Simulation summary

HSE06 run on HgZn₅SeTe₅ (#156), Ga_{Zn} center (site 2 of 5), 1 out of 15 finished: computed largest energy gap near the Fermi level = 0.589 eV, computed HOMO-LUMO gap = 0.000 eV
PBE0@PBE run on Al₃BAs₄ (#160), Ga_{Al} center (site 3 of 3), 1 out of 12 finished: computed largest energy gap near the Fermi level = 1.786 eV, computed HOMO-LUMO gap = 1.786 eV